Calculated properties

Ga2CO(11-20) surface (P3m1, No. 156), 5.0 Å thick layer by WC (remark: doubtful: it includes the strain energy of another functional's geometry) -> γ_surf 1.41 J/m2